Calculated properties

crystal	case	functional	remark	result
reaction Al(CH3)3* → Al(CH3)2* + CH3* on Al/Ni-terminated NiAl(110) precovered with 3.0 Me-amd per nm²	1.64 nm² cell, Me-amd: N,N'-dimethylacetamidinate	harmonic transition-state theory on RPBE//rev-vdW-DF2	the saddle has no imaginary mode on a rigid slab; the reactant is unbound in this method, so this means little	log10 of the forward rate constant in s⁻¹ at 200 °C -25.7; log10 of the forward rate constant in s⁻¹ at 300 °C -19.7; log10 of the forward rate constant in s⁻¹ at 400 °C -15.5
reaction Ni(tmeda)Cl2* → Ni(tmeda)Cl* + Cl* on Ni/Si-terminated NiSi(111) precovered with 5.2 Cl per nm²	1.54 nm² cell, tmeda: tetramethylethylenediamine	harmonic transition-state theory on rev-vdW-DF2	this method missed its lab check on clean surfaces' barriers; the layer rearranges into a higher form than its reference, and a lower one may exist; the search may have missed a lower arrangement of the layer; may be too fast, as any rise to the separated fragments isn't counted	log10 of the forward rate constant in s⁻¹ at 200 °C 12.1; log10 of the forward rate constant in s⁻¹ at 300 °C 12.2; log10 of the forward rate constant in s⁻¹ at 400 °C 12.2
SiH<sub>3</sub>Cl* → SiH<sub>2</sub>Cl* + H* on Si-terminated C54-TiSi<sub>2</sub>(111) with preadsorbed CH<sub>3</sub>CH(CH<sub>3</sub>)O at 4.4 nm⁻²	periodic surface cell of 1.36 square nanometres	harmonic transition-state theory on optB88-vdW//rev-vdW-DF2	the same calculation in rev-vdW-DF2 missed its lab check on clean surfaces' barriers; the surface itself rearranges; the layer rearranges into a lower form than its reference; an adsorbed state may be short-lived; the layer has a lower arrangement that the search missed; counts from the reactant's rearranged layer; the top may be too high, as its layer is in a higher form than the reactant's; the search may have missed a lower arrangement of the layer	log10 of the forward rate constant in s⁻¹ at 200 °C 4.5; log10 of the forward rate constant in s⁻¹ at 300 °C 5.5; log10 of the forward rate constant in s⁻¹ at 400 °C 6.2
the reaction Si2H6* + Cl* → SiH3SiH2* + HCl* on Si-terminated IrSi(011) (axes b < a < c) precovered with 8.9 Cl per nm²	1.57 nm² cell	harmonic transition-state theory on RPBE//rev-vdW-DF2	-	log10 of the forward rate constant in s⁻¹ at 200 °C, per site at unit coverages -10.7; log10 of the forward rate constant in s⁻¹ at 300 °C, per site at unit coverages -6.9; log10 of the forward rate constant in s⁻¹ at 400 °C, per site at unit coverages -4.1; common logarithm of the rate constant of the back reaction in s⁻¹ per site, at 300 °C and unit coverages -10.7
reaction Cu(hfac)(cod)* → Cu(hfac)* + cod* on Al-terminated θ-CuAl2(001) precovered with 3.8 C2H5 per nm²	1.83 nm² cell, cod: 1,5-cyclooctadiene, hfac: hexafluoroacetylacetonate	harmonic transition-state theory on rev-vdW-DF2	this method missed its lab check on clean surfaces' barriers; the layer rearranges into a higher form than its reference, and a lower one may exist; an adsorbed state may be short-lived; it may split as it lands; the surface itself rearranges; may be too fast, as any rise to the separated fragments isn't counted; further bonds break past the saddle	log10 of the forward rate constant in s⁻¹ at 200 °C 8.5; log10 of the forward rate constant in s⁻¹ at 300 °C 9.4; log10 of the forward rate constant in s⁻¹ at 400 °C 10.1
the reaction AlFI2* → AlI2* + F* on Al-terminated Ni2Al3(10-11)	-	harmonic transition-state theory on optB88-vdW//rev-vdW-DF2	the same calculation in rev-vdW-DF2 missed its lab check on barriers	log10 of the forward rate constant in s⁻¹ at 200 °C 7.1; log10 of the forward rate constant in s⁻¹ at 300 °C 8.1; log10 of the forward rate constant in s⁻¹ at 400 °C 8.8; common logarithm of the rate constant of the back reaction in s⁻¹ per site, at 300 °C and unit coverages 9.9; log₁₀ of the surface reaction probability per collision from the gas phase at 300 °C 0.0
reaction HI* → H* + I* on Ru(0001) precovered with 1.3 hfac per nm²	1.59 nm² cell, hfac: hexafluoroacetylacetonate	harmonic transition-state theory on optB88-vdW//rev-vdW-DF2	the same calculation in rev-vdW-DF2 missed its lab check on clean surfaces' barriers; the saddle is mainly another motion than the bond's breaking	log10 of the forward rate constant in s⁻¹ at 200 °C 12.1; log10 of the forward rate constant in s⁻¹ at 300 °C 12.3; log10 of the forward rate constant in s⁻¹ at 400 °C 12.4; common logarithm of the rate constant of the back reaction in s⁻¹ per site, at 300 °C and unit coverages -5.7
reaction Hf(MeCp)2* → Hf(MeCp)* + (MeCp)* on Hf/N-terminated HfN(100)	-	harmonic transition-state theory on r2SCAN+rVV10//rev-vdW-DF2	the same calculation in rev-vdW-DF2 missed its lab check on barriers; only an estimate, as no saddle converged	log10 of the forward rate constant in s⁻¹ at 200 °C 7.7; log10 of the forward rate constant in s⁻¹ at 300 °C 8.7; log10 of the forward rate constant in s⁻¹ at 400 °C 9.5; common logarithm of the rate constant of the back reaction in s⁻¹ per site, at 300 °C and unit coverages 8.0
reaction Si2H6* → 2 SiH3* on Ru/Si-terminated CsCl-type RuSi(110) precovered with 7.2 Cl per nm²	periodic surface cell of 0.97 square nanometres	harmonic transition-state theory on RPBE//rev-vdW-DF2	the surface itself rearranges; the layer rearranges into a higher form than its reference, and a lower one may exist	log10 of the forward rate constant in s⁻¹ at 200 °C 2.8; log10 of the forward rate constant in s⁻¹ at 300 °C 4.4; log10 of the forward rate constant in s⁻¹ at 400 °C 5.6; common logarithm of the rate constant of the back reaction in s⁻¹ per site, at 300 °C and unit coverages 5.2
reaction HfF4* + Si* → HfF3* + SiF* on Si-terminated HfSi(210) (axes b < c < a)	-	harmonic transition-state theory on r2SCAN+rVV10//rev-vdW-DF2	the same calculation in rev-vdW-DF2 missed its lab check on barriers; the saddle is only one stage's, and another may be higher; the barrier may be too low, as DFT didn't follow the whole path; DFT didn't follow the whole path	log10 of the forward rate constant in s⁻¹ at 200 °C, per site at unit coverages -1.4; log10 of the forward rate constant in s⁻¹ at 300 °C, per site at unit coverages 1.1; log10 of the forward rate constant in s⁻¹ at 400 °C, per site at unit coverages 2.9; common logarithm of the rate constant of the back reaction in s⁻¹ per site, at 300 °C and unit coverages 11.7
reaction Ru(Me-amd)2(CO)2* → Ru(Me-amd)2(CO)* + CO* on Al/Ru-terminated RuAl(110)	Me-amd: N,N'-dimethylacetamidinate	harmonic transition-state theory on rev-vdW-DF2	this method missed its lab check on barriers; the barrier may be too low, as DFT didn't follow the whole path	log10 of the forward rate constant in s⁻¹ at 200 °C 11.6; log10 of the forward rate constant in s⁻¹ at 300 °C 11.9; log10 of the forward rate constant in s⁻¹ at 400 °C 12.1; common logarithm of the rate constant of the back reaction in s⁻¹ per site, at 300 °C and unit coverages 5.5; log₁₀ of the surface reaction probability per collision from the gas phase at 300 °C 0.0
Zr(CH<sub>3</sub>)<sub>2</sub>* + H* → Zr(CH<sub>3</sub>)* + CH<sub>4</sub>* at the Si-terminated (021) facet of ZrSi<sub>2</sub>, Miller indices referred to axes c < a < b	-	harmonic transition-state theory on rev-vdW-DF2	this method missed its lab check on barriers; the saddle is only one stage's, and another may be higher; DFT didn't follow the whole path	log10 of the forward rate constant in s⁻¹ at 200 °C, per site at unit coverages 1.7; log10 of the forward rate constant in s⁻¹ at 300 °C, per site at unit coverages 3.8; log10 of the forward rate constant in s⁻¹ at 400 °C, per site at unit coverages 5.2; common logarithm of the rate constant of the back reaction in s⁻¹ per site, at 300 °C and unit coverages 2.3
reaction Rh(EtCp)(chd)* → Rh(cyclo[C(CHCH3)CHCHCHCH])(chd)* + H* on Rh(111) precovered with 7.6 CO per nm²	1.57 nm² cell, chd: 1,3-cyclohexadiene	harmonic transition-state theory on optB88-vdW//rev-vdW-DF2	the same calculation in rev-vdW-DF2 missed its lab check on clean surfaces' barriers; may be too fast, as any rise to the separated fragments isn't counted	log10 of the forward rate constant in s⁻¹ at 200 °C 7.7; log10 of the forward rate constant in s⁻¹ at 300 °C 8.6; log10 of the forward rate constant in s⁻¹ at 400 °C 9.2
SiHCl<sub>3</sub>* → SiHCl<sub>2</sub>* + Cl* over Si-terminated NbSi<sub>2</sub>(10-12) in the presence of 3.9 CH<sub>3</sub>O per nm²	periodic surface cell of 1.53 square nanometres	harmonic transition-state theory on r2SCAN+rVV10//rev-vdW-DF2	the same calculation in rev-vdW-DF2 missed its lab check on clean surfaces' barriers; it may split as it lands; the path may rise further; only an estimate, as no saddle converged; may be too fast, as any rise to the separated fragments isn't counted	log10 of the forward rate constant in s⁻¹ at 200 °C 7.3; log10 of the forward rate constant in s⁻¹ at 300 °C 8.1; log10 of the forward rate constant in s⁻¹ at 400 °C 8.7
elementary step Mo((CH<sub>3</sub>)<sub>3</sub>CN)2(N(CH<sub>3</sub>)<sub>2</sub>)2(ads) → Mo((CH<sub>3</sub>)<sub>3</sub>CN)2(N(CH<sub>3</sub>)<sub>2</sub>)(ads) + N(CH<sub>3</sub>)<sub>2</sub>(ads) on NH-precovered Mo(321) (9.0 NH nm⁻²)	periodic surface cell of 1.67 square nanometres	harmonic transition-state theory on RPBE//rev-vdW-DF2	the layer rearranges into a higher form than its reference, and a lower one may exist; it may split as it lands; the search may have missed a lower arrangement of the layer; may be too fast, as any rise to the separated fragments isn't counted; the reactant is unbound in this method, so this means little	log10 of the forward rate constant in s⁻¹ at 200 °C 8.2; log10 of the forward rate constant in s⁻¹ at 300 °C 9.1; log10 of the forward rate constant in s⁻¹ at 400 °C 9.7
H<sub>2</sub>O<sub>2</sub>* → OOH* + H* on Co(0001)	-	harmonic transition-state theory on RPBE//rev-vdW-DF2	only an estimate, as no saddle converged; a reactant or product has no intact minimum; further bonds break past the saddle	log10 of the forward rate constant in s⁻¹ at 200 °C 6.2; log10 of the forward rate constant in s⁻¹ at 300 °C 7.4; log10 of the forward rate constant in s⁻¹ at 400 °C 8.3; log₁₀ of the surface reaction probability per collision from the gas phase at 300 °C -7.8